[HSE06] monoclinic HfO2 in P21/c, C on O's site next to a vacancy of O (remark: C_O–v_O(+8) may not be converged; the host may rearrange around C_O(+6); C_O(+6) may not be converged): complex binding energy (positive if bound) for Fermi level at the host's own trapped hole's level = -2.37 eV